First-principles data

[r²SCAN] Ga6Ge5 (R-3c), Sn substituting for Ga, 1 in 36 (remark: doubtful): energy of substitution = 0.90 eV
[HSE] HfZrN2O (100) (No. 107), d_slab = 4.0 Å: E_vac − E_VBM = 5.60 eV
[HSE] Mg2YAg (No. 216): theoretical bandgap = 0.00 eV
[TASK] CdSnPAs (No. 24): theoretical bandgap = 0.87 eV
[r²SCAN] BaW2O6 (No. 12), substitutional cesium on the barium site (CsBa), 1 of 4 replaced: lattice parameter a = 5.315 Å, unit-cell edge length b = 8.958 Å, cell parameter along the c axis = 5.895 Å, doped-site bond distance d_avg, averaged over the 6 nearest neighbours = 2.809 Å, per-atom volume change ΔV/V_0 = 2.961 %
[GGA-PBEsol] CdHg4Se3S2 (No. 1): ΔE_f = -0.26 eV atom⁻¹
[HSE] CdZn4Se4Te (No. 8), neutral lithium interstitial (Li_i), vs. pure elements, 30 atoms/cell (remark: doubtful: it includes the strain energy of another functional's geometry): energy of formation = 0.47 eV
[HSE] CaAu10Cu2 (No. 2), neutral gold-on-copper antisite defect (AuCu), 26-atom simulation cell: DOS within ~0.4 eV of E_F = 0.224 states/eV per atom
[r²SCAN] TaWMo4Al2 (R-3m), (11-20) surface, 4.4 Å film: surface energy σ = 2.37 J m⁻²
[HSE12s] Zr5NiSb3 (P63/mcm): DOS within ~0.4 eV of E_F = 0.497 states/eV per atom
[GGA-PBEsol] SrRu2SiP (I4mm), neutral O interstitial, 25-atom cell, from the pure elements: energy of formation = -3.33 eV
[GGA-PBEsol] Rh4Ni3Ge (I4/mmm): lattice parameter a = 3.809 Å, cell parameter along the c axis = 13.69 Å, ρ_calc = 11.04 g cm⁻³, average nearest-neighbour interatomic distance = 2.546 Å, average bond length from Ge to its 12 closest atoms = 2.607 Å
[r²SCAN] TiBi2, (101) film, about 9 Å thick, with Sb for the outermost Bi: DOS within ~0.2 eV of E_F = 0.676 states/eV per atom
[WC] Pt3In (0001) (No. 194), d_slab = 4.6 Å: WF = 5.13 eV
[AM05] FeCo2Ga (No. 225): DOS within ~0.4 eV of E_F = 0.548 states/eV per atom, spin polarization near the Fermi level = -19.97 %, largest local spin magnetic moment μ_spin = 2.725 Bohr magnetons
[r²SCAN+D3(BJ)-ATM] ScIn2S4 (No. 74), substitutional gallium on the indium site (GaIn) (4-fold site), 1 of 8 replaced: energy of substitution = 0.05 eV